{"compound": "amorphous InGaZnO4", "system": "In atom (bonded to 6 O at 2.06 to 2.50 Å), defect-free, quenched sample 7", "method": "LAK on r²SCAN geometries", "remark": "such values missed their lab check, which had only other elements; a learned potential made the glass", "quadrupole coupling C_Q of ¹¹⁵In [MHz]": 315}